Computed values

Cs7TlNi8Cr12O48 in R3; r2SCAN+U (remark: the magnetic order is undecided); site magnetic moment (max.) 1.70 Bohr magnetons; magnetization 0.00 T; E(lowest non-FM order) − E(FM) -1 meV per magnetic atom
KNi2O4 in P21/m, temperature: 300; Boltzmann equation in PET-OMat, on a structure that the potential relaxed and DFT didn't; ratio of coherences' conductivity κ_C to total lattice thermal conductivity at 300 K (Boltzmann equation, machine-learned force field) 5.71 %; 4ph share of the total scattering rate of heat-carrying phonons at 300 K (phonon BTE with an ML potential) 5.3 %; MFP below which phonons contribute 50% of κ_lat at 300 K (ML potential, BTE) 8.5 nm; κ_ph(300 K) along a from Boltzmann transport with a machine-learned force field 7.91 W m-1 K-1; lattice thermal conductivity κ_b at 300 K from BTE calculations with an ML potential 10.89 W m-1 K-1; c-axis lattice thermal conductivity at 300 K from the Boltzmann transport equation with a machine-learned potential 2.35 W m-1 K-1
NdCu2Ga2 in I4/mmm; phonons alone in r2SCAN, at 300 K; mean free path of conduction electrons at 300 K with the r2SCAN meta-GGA 5.6 nm
GeSb2I2 in R-3m; HSE06+D3; V/N 33 Å3/atom